Relaxed structures from a DFT study of S on P's site at the Ga core of the 30° Shockley partial in GaP (F-43m)

They can include metastable forms and reference structures, such as a clean host or a free molecule. Learned potentials proposed many of the starting structures, and made any amorphous part.

The defect in the dipole's cell (Ga288P287S, net moment 1 μB), relaxed in r2SCAN:
576
Lattice="20.6184 -18.908 0.9328 19.5518 18.908 -0.8187 0 0 15.4207" pbc="T T T"
P 12.015 9.042 -0.345
Ga 27.619 9.845 -0.272
P 16.532 5.894 -0.177
Ga 25.432 6.682 -0.192
P 18.74 9.033 -0.156
P 25.411 9.035 -0.198
Ga 14.259 9.821 -0.225
P 14.286 12.189 -0.198
Ga 16.587 3.534 -0.114
Ga 23.281 3.533 -0.092
P 23.22 5.889 -0.144
Ga 18.761 6.674 -0.144
Ga 20.967 9.819 -0.149
P 20.974 12.178 -0.114
Ga 16.529 12.967 -0.125
Ga 23.197 12.97 -0.139
P 23.231 15.328 -0.066
Ga 14.574 0.381 0.048
Ga 21.176 0.383 0.043
P 16.593 15.329 -0.04
Ga 18.837 16.13 -0.014
P 12.405 -0.422 0.098
Ga 25.827 -2.752 0.231
Ga 12.457 -2.78 0.266
P 28.169 -6.673 0.388
P 30.428 -3.452 0.391
Ga 10.312 -6.01 0.456
Ga 30.408 -5.843 0.481
P 10.309 -3.7 0.46
P 8.072 -6.727 0.577
Ga 5.892 -2.765 0.702
Ga 32.696 -2.713 0.83
P 5.973 -0.397 0.864
Ga 3.81 0.406 0.931
P 39.638 -0.409 1.064
Ga 37.439 0.393 1.123
P 32.869 -0.364 1.238
P 4.064 2.765 1.16
Ga 6.337 3.528 1.229
P 6.387 5.898 1.322
Ga 33.171 3.616 1.451
P 33.205 5.958 1.481
Ga 8.642 6.654 1.495
P 10.974 2.688 1.623
P 30.967 2.871 1.608
Ga 28.75 6.739 1.622
P 28.744 9.079 1.631
Ga 10.894 9.854 1.557
Ga 13.199 3.519 1.727
P 13.159 5.886 1.656
P 26.556 5.904 1.723
Ga 15.395 6.673 1.736
P 15.385 9.037 1.716
Ga 24.297 9.816 1.74
P 17.721 2.745 1.836
P 24.404 2.745 1.837
Ga 19.942 3.528 1.847
Ga 26.606 3.546 1.784
P 19.882 5.887 1.791
Ga 22.103 6.672 1.784
P 22.078 9.029 1.775
Ga 17.62 9.818 1.769
P 17.638 12.181 1.805
P 24.294 12.169 1.772
Ga 19.87 12.969 1.824
P 9.146 -0.591 1.862
P 28.886 -0.398 1.887
Ga 24.531 0.386 1.937
P 19.922 15.331 1.905
Ga 22.152 16.133 1.887
P 15.641 -0.401 2.019
P 22.322 -0.405 1.97
Ga 11.239 0.35 1.994
Ga 17.849 0.388 1.982
P 18.002 -16.145 2.119
Ga 20.233 -15.346 2.089
P 20.233 -3.545 2.103
Ga 15.764 -2.757 2.126
Ga 22.455 -2.763 2.108
P 20.296 -12.985 2.165
Ga 15.871 -12.175 2.224
Ga 22.531 -12.2 2.176
P 15.87 -9.823 2.243
P 22.551 -9.837 2.202
Ga 24.788 -9.057 2.246
Ga 18.092 -9.041 2.202
P 18.068 -6.685 2.183
P 24.778 -6.693 2.219
Ga 20.291 -5.903 2.17
P 13.559 -3.553 2.205
P 26.972 -3.541 2.199
Ga 29.203 -2.721 2.242
Ga 30.94 0.61 2.246
Ga 13.607 -5.909 2.257
Ga 27.014 -5.904 2.289
P 29.28 -9.869 2.39
Ga 11.419 -9.063 2.37
P 11.402 -6.72 2.393
P 31.533 -6.67 2.443
Ga 9.177 -2.847 2.36
Ga 6.956 -5.952 2.522
P 6.971 -3.612 2.585
Ga 33.786 -5.918 2.653
P 33.84 -3.554 2.738
Ga 36.106 -2.783 2.829
Ga 7.239 0.375 2.772
P 2.738 -0.406 2.861
Ga 0.541 0.399 2.917
P 36.337 -0.422 3.032
Ga 34.148 0.357 3.132
P 7.482 2.72 3.163
P 34.249 2.75 3.326
Ga 32.097 6.73 3.427
Ga 9.765 3.439 3.472
Ga 29.878 3.696 3.548
P 9.772 5.833 3.457
P 29.86 6.017 3.538
P 12.014 9.04 3.511
Ga 12.009 6.658 3.557
Ga 14.256 9.823 3.632
Ga 27.631 9.837 3.581
P 14.349 2.735 3.696
P 27.726 2.754 3.695
Ga 16.582 3.525 3.745
P 16.526 5.887 3.679
P 23.228 5.89 3.708
Ga 18.757 6.67 3.712
Ga 25.441 6.686 3.659
P 18.739 9.03 3.699
P 25.416 9.039 3.656
Ga 20.967 9.818 3.707
P 14.278 12.192 3.66
P 20.978 12.179 3.741
Ga 16.521 12.967 3.735
Ga 23.203 12.97 3.715
Ga 27.796 0.37 3.828
P 21.074 2.742 3.783
Ga 23.285 3.532 3.761
P 16.576 15.329 3.825
P 23.248 15.332 3.79
Ga 18.817 16.129 3.845
P 19.002 -0.403 3.902
P 25.604 -0.409 3.902
Ga 14.479 0.382 3.929
Ga 21.206 0.385 3.887
P 21.329 -16.14 4.011
Ga 23.574 -15.346 4.023
P 16.899 -3.548 4.048
Ga 19.111 -2.76 4.02
P 12.251 -0.418 4.022
Ga 16.906 -15.347 4.067
P 16.964 -12.984 4.133
P 23.642 -12.983 4.107
Ga 19.189 -12.195 4.1
P 19.201 -9.834 4.126
Ga 21.43 -9.05 4.126
P 21.412 -6.69 4.106
Ga 16.953 -5.904 4.112
Ga 23.643 -5.912 4.131
P 23.587 -3.552 4.058
Ga 12.436 -2.77 4.132
Ga 25.814 -2.761 4.092
Ga 25.887 -12.206 4.17
P 25.916 -9.836 4.188
Ga 14.761 -9.044 4.181
P 14.738 -6.693 4.167
P 28.171 -6.671 4.242
P 30.44 -3.449 4.239
P 12.547 -9.841 4.264
Ga 28.161 -9.052 4.291
Ga 10.271 -5.912 4.324
Ga 30.412 -5.841 4.333
P 10.231 -3.543 4.342
P 8.066 -6.724 4.431
Ga 5.927 -2.79 4.552
Ga 32.73 -2.74 4.669
P 6.115 -0.422 4.7
Ga 31.007 0.62 4.727
Ga 3.902 0.397 4.78
P 39.58 -0.409 4.935
Ga 37.382 0.395 5.004
P 4.077 2.762 5.011
P 33.055 -0.416 5.076
Ga 6.34 3.536 5.074
P 6.389 5.903 5.172
Ga 33.187 3.612 5.273
P 33.212 5.956 5.329
Ga 8.642 6.658 5.346
P 30.99 2.869 5.421
Ga 10.893 9.856 5.411
P 10.937 2.667 5.496
P 13.147 5.87 5.514
Ga 28.751 6.74 5.49
P 28.744 9.078 5.496
Ga 13.187 3.498 5.589
Ga 26.601 3.546 5.611
P 19.886 5.887 5.645
P 26.555 5.905 5.579
Ga 15.388 6.663 5.591
Ga 22.107 6.67 5.637
P 15.381 9.029 5.569
P 22.079 9.027 5.63
Ga 17.618 9.812 5.623
Ga 24.298 9.809 5.595
P 24.29 12.162 5.631
P 29.063 -0.345 5.727
P 17.731 2.745 5.688
P 24.399 2.745 5.694
Ga 19.952 3.529 5.701
P 17.637 12.175 5.657
Ga 19.868 12.966 5.676
Ga 22.146 16.134 5.733
P 15.684 -0.408 5.825
P 22.303 -0.408 5.839
Ga 17.882 0.389 5.809
Ga 24.501 0.386 5.814
P 19.919 15.328 5.753
Ga 20.226 -15.343 5.949
P 17.996 -16.143 5.98
P 20.293 -12.982 6.021
Ga 22.527 -12.193 6.033
P 18.068 -6.686 6.042
Ga 20.291 -5.904 6.027
P 13.581 -3.571 6.035
P 20.231 -3.547 5.963
P 26.994 -3.522 6.05
Ga 15.782 -2.765 5.968
Ga 22.452 -2.765 5.966
Ga 11.171 0.351 6.013
Ga 15.874 -12.175 6.073
P 15.872 -9.823 6.1
P 22.551 -9.83 6.058
Ga 18.093 -9.042 6.058
Ga 24.79 -9.05 6.104
P 24.785 -6.684 6.074
Ga 13.621 -5.925 6.099
Ga 27.024 -5.89 6.142
Ga 29.23 -2.684 6.085
P 29.28 -9.867 6.244
Ga 11.423 -9.082 6.197
P 11.416 -6.743 6.196
P 31.53 -6.669 6.299
Ga 6.955 -5.972 6.384
Ga 9.162 -2.894 6.372
Ga 33.78 -5.915 6.517
P 6.951 -3.628 6.465
P 33.825 -3.548 6.614
Ga 36.088 -2.771 6.695
P 2.737 -0.403 6.675
Ga 0.544 0.402 6.739
Ga 7.068 0.4 6.712
P 36.264 -0.405 6.927
Ga 34.059 0.419 7.045
P 7.456 2.733 7.022
P 9.151 -0.601 7.057
P 34.237 2.784 7.187
Ga 9.755 3.455 7.343
P 9.764 5.843 7.314
Ga 32.094 6.728 7.272
Ga 29.883 3.602 7.368
P 29.876 5.953 7.385
Ga 12.007 6.66 7.413
P 12.013 9.042 7.365
Ga 27.623 9.828 7.438
P 14.373 2.738 7.548
P 27.709 2.771 7.54
P 16.533 5.894 7.533
Ga 25.438 6.675 7.514
P 25.413 9.029 7.513
Ga 14.258 9.819 7.486
P 14.284 12.187 7.513
Ga 27.872 0.418 7.614
P 21.076 2.741 7.643
Ga 16.596 3.536 7.595
Ga 23.289 3.531 7.619
P 23.224 5.888 7.566
Ga 18.763 6.673 7.565
P 18.739 9.032 7.554
Ga 20.966 9.815 7.561
P 20.969 12.174 7.597
Ga 16.527 12.965 7.586
Ga 23.191 12.961 7.571
P 23.212 15.319 7.645
P 25.664 -0.396 7.729
P 16.588 15.327 7.67
Ga 18.829 16.13 7.698
P 12.471 -0.448 7.822
P 18.979 -0.402 7.766
Ga 14.627 0.391 7.751
Ga 21.186 0.383 7.752
P 21.332 -16.139 7.864
Ga 16.907 -15.341 7.926
Ga 23.576 -15.343 7.874
P 16.892 -3.547 7.907
P 23.596 -3.545 7.911
Ga 19.106 -2.759 7.878
Ga 25.825 -2.751 7.938
P 16.964 -12.98 7.989
P 23.641 -12.982 7.958
Ga 19.189 -12.192 7.957
Ga 25.888 -12.209 8.026
P 19.204 -9.832 7.982
P 25.915 -9.839 8.044
Ga 14.754 -9.048 8.036
Ga 21.432 -9.048 7.983
P 14.731 -6.694 8.027
P 21.417 -6.687 7.962
Ga 16.948 -5.904 7.969
Ga 23.648 -5.906 7.986
Ga 12.496 -2.812 7.978
P 12.535 -9.833 8.121
Ga 28.159 -9.053 8.146
P 28.167 -6.672 8.098
P 30.424 -3.453 8.097
Ga 10.32 -6.061 8.16
Ga 30.407 -5.843 8.19
P 10.348 -3.749 8.164
P 8.073 -6.742 8.287
Ga 5.868 -2.792 8.409
Ga 32.69 -2.713 8.535
P 5.903 -0.416 8.563
Ga 3.755 0.42 8.652
P 39.623 -0.409 8.779
Ga 37.429 0.395 8.832
P 32.87 -0.36 8.943
P 4.057 2.771 8.873
Ga 6.333 3.535 8.943
P 6.384 5.901 9.034
Ga 33.178 3.617 9.138
P 33.206 5.958 9.183
Ga 8.64 6.659 9.208
P 9.216 -0.608 9.331
P 10.986 2.694 9.327
P 30.964 2.891 9.307
Ga 28.757 6.728 9.32
P 28.748 9.07 9.348
Ga 10.894 9.855 9.268
Ga 13.214 3.525 9.437
P 13.162 5.889 9.365
P 26.56 5.902 9.437
Ga 15.399 6.674 9.446
P 15.385 9.038 9.426
Ga 24.3 9.816 9.448
P 17.728 2.746 9.545
Ga 26.616 3.543 9.483
P 19.885 5.889 9.501
Ga 22.106 6.673 9.492
P 22.08 9.031 9.485
Ga 17.621 9.818 9.48
P 17.637 12.18 9.515
P 24.298 12.171 9.48
Ga 19.868 12.968 9.535
P 28.884 -0.396 9.591
Ga 24.534 0.386 9.646
P 24.412 2.745 9.553
Ga 19.948 3.531 9.556
P 19.916 15.329 9.616
Ga 22.143 16.13 9.6
P 15.671 -0.403 9.723
P 22.325 -0.404 9.683
Ga 11.314 0.367 9.676
Ga 17.872 0.39 9.69
P 18.002 -16.143 9.834
Ga 20.231 -15.343 9.805
P 20.235 -3.544 9.816
Ga 15.783 -2.761 9.834
Ga 22.458 -2.762 9.819
P 20.294 -12.983 9.877
Ga 15.873 -12.175 9.929
Ga 22.529 -12.197 9.889
P 22.55 -9.834 9.914
Ga 18.093 -9.042 9.913
P 18.07 -6.685 9.897
P 24.778 -6.69 9.931
Ga 20.293 -5.903 9.881
P 13.582 -3.569 9.918
P 26.972 -3.538 9.908
Ga 29.204 -2.72 9.948
Ga 30.934 0.634 9.901
P 15.871 -9.823 9.954
Ga 24.787 -9.054 9.959
Ga 13.619 -5.924 9.965
Ga 27.015 -5.902 9.999
Ga 9.199 -2.896 10.019
P 29.278 -9.865 10.1
Ga 11.425 -9.08 10.075
P 11.415 -6.74 10.1
P 31.533 -6.668 10.153
Ga 6.962 -5.956 10.229
P 6.978 -3.608 10.283
Ga 33.785 -5.915 10.363
P 33.837 -3.548 10.447
Ga 7.215 0.378 10.372
Ga 36.105 -2.784 10.54
P 2.712 -0.409 10.576
Ga 0.523 0.402 10.631
P 36.336 -0.422 10.745
Ga 34.148 0.348 10.84
P 7.504 2.704 10.856
P 34.24 2.744 11.026
Ga 32.105 6.735 11.124
Ga 9.788 3.446 11.187
Ga 29.848 3.712 11.193
P 9.774 5.837 11.163
P 12.016 9.043 11.221
P 29.867 6.022 11.263
Ga 12.013 6.661 11.268
Ga 14.258 9.825 11.342
Ga 27.63 9.842 11.288
P 14.358 2.742 11.405
P 27.73 2.747 11.42
P 16.53 5.89 11.389
P 23.227 5.892 11.419
Ga 18.76 6.673 11.421
Ga 25.439 6.689 11.364
P 18.742 9.033 11.409
P 25.416 9.043 11.366
Ga 20.969 9.82 11.416
P 14.279 12.194 11.37
Ga 16.523 12.968 11.446
Ga 23.207 12.973 11.425
Ga 27.798 0.36 11.538
P 21.074 2.743 11.494
Ga 16.589 3.53 11.453
Ga 23.284 3.533 11.47
P 20.982 12.181 11.45
P 16.577 15.33 11.536
P 23.256 15.334 11.494
P 19.001 -0.402 11.62
P 25.604 -0.407 11.614
Ga 14.503 0.388 11.616
Ga 21.206 0.386 11.6
Ga 18.818 16.128 11.559
P 21.328 -16.139 11.725
Ga 23.573 -15.343 11.74
Ga 19.112 -2.759 11.734
P 12.288 -0.421 11.684
Ga 16.908 -15.344 11.78
P 16.961 -12.983 11.843
P 23.641 -12.981 11.819
Ga 19.189 -12.194 11.813
P 19.2 -9.833 11.839
Ga 21.43 -9.049 11.839
P 21.412 -6.689 11.819
Ga 16.953 -5.904 11.825
Ga 23.644 -5.91 11.844
P 23.588 -3.55 11.771
P 16.9 -3.548 11.765
Ga 12.446 -2.776 11.829
Ga 25.816 -2.76 11.804
Ga 25.887 -12.205 11.886
P 25.916 -9.835 11.899
Ga 14.762 -9.045 11.893
P 14.738 -6.694 11.885
P 12.547 -9.838 11.981
Ga 28.161 -9.051 12.003
P 28.172 -6.669 11.953
Ga 10.276 -5.915 12.013
Ga 30.413 -5.842 12.044
P 10.241 -3.547 12.013
P 30.439 -3.447 11.95
P 8.068 -6.718 12.141
Ga 5.936 -2.781 12.259
Ga 32.726 -2.742 12.381
P 6.147 -0.416 12.356
Ga 31.001 0.57 12.377
Ga 3.922 0.394 12.462
P 39.578 -0.409 12.653
Ga 37.381 0.395 12.718
P 4.087 2.758 12.716
P 33.061 -0.406 12.794
Ga 6.355 3.518 12.785
P 6.396 5.891 12.877
Ga 33.254 3.629 12.979
P 33.197 5.961 13.042
S 30.987 2.898 13.134
Ga 8.647 6.654 13.058
Ga 10.894 9.855 13.122
P 10.96 2.689 13.192
P 13.156 5.881 13.223
Ga 28.738 6.753 13.2
P 28.742 9.089 13.207
Ga 13.196 3.512 13.3
Ga 26.591 3.557 13.322
P 26.548 5.912 13.29
Ga 15.394 6.67 13.301
Ga 22.105 6.673 13.346
P 15.385 9.035 13.279
P 22.079 9.03 13.34
Ga 17.622 9.816 13.334
Ga 24.298 9.816 13.305
P 24.295 12.169 13.34
P 29.068 -0.326 13.446
P 17.727 2.746 13.4
P 24.395 2.746 13.404
Ga 19.947 3.53 13.411
P 19.885 5.888 13.355
P 17.642 12.178 13.367
Ga 19.874 12.969 13.386
Ga 22.161 16.136 13.442
P 15.663 -0.402 13.541
Ga 17.866 0.389 13.523
Ga 24.499 0.386 13.527
P 19.93 15.331 13.462
P 22.3 -0.407 13.553
Ga 11.151 0.356 13.614
P 17.995 -16.143 13.692
Ga 20.227 -15.343 13.662
P 20.293 -12.982 13.733
Ga 22.528 -12.192 13.746
Ga 20.288 -5.905 13.74
P 20.229 -3.546 13.677
Ga 15.77 -2.759 13.678
Ga 22.45 -2.764 13.678
Ga 15.876 -12.179 13.786
P 15.866 -9.826 13.814
P 22.553 -9.829 13.769
Ga 18.09 -9.044 13.771
Ga 24.792 -9.048 13.815
P 18.064 -6.687 13.756
P 24.789 -6.681 13.786
Ga 13.613 -5.913 13.811
P 13.567 -3.559 13.752
P 27.001 -3.513 13.762
Ga 29.242 -2.68 13.804
Ga 11.419 -9.064 13.909
P 11.405 -6.722 13.909
Ga 27.029 -5.886 13.854
P 29.281 -9.869 13.954
P 31.531 -6.669 14.01
Ga 9.171 -2.85 14.029
Ga 6.956 -5.953 14.095
Ga 33.781 -5.914 14.226
P 6.964 -3.612 14.17
P 33.825 -3.546 14.325
Ga 36.089 -2.772 14.406
P 2.768 -0.402 14.374
Ga 0.568 0.4 14.446
Ga 7.137 0.385 14.386
P 9.216 -0.582 14.489
P 36.265 -0.405 14.64
P 7.469 2.726 14.732
Ga 34.06 0.409 14.776
P 34.22 2.778 14.908
Ga 9.763 3.444 15.049
P 9.769 5.837 15.023
Ga 32.099 6.74 14.999
P 29.876 5.973 15.089
Ga 12.008 6.661 15.123
P 27.695 2.767 15.245
Ga 29.84 3.644 15.178
Ga 27.872 0.412 15.345
P 14.366 2.737 15.26
P 25.663 -0.395 15.439
P 21.069 2.741 15.352
P 18.965 -0.401 15.48
P 21.34 -16.141 15.571
Ga 16.903 -15.342 15.635
Ga 23.586 -15.349 15.583
P 16.881 -3.542 15.619
P 23.597 -3.544 15.622
Ga 19.096 -2.758 15.589
P 16.961 -12.981 15.702
P 23.646 -12.986 15.666
Ga 19.189 -12.194 15.669
Ga 25.894 -12.216 15.732
P 19.203 -9.833 15.693
Ga 21.432 -9.048 15.693
P 14.722 -6.686 15.739
P 21.417 -6.688 15.672
Ga 16.941 -5.9 15.681
Ga 23.649 -5.906 15.697
P 12.529 -9.82 15.833
P 25.918 -9.843 15.751
Ga 14.751 -9.04 15.75
Ga 28.161 -9.055 15.856
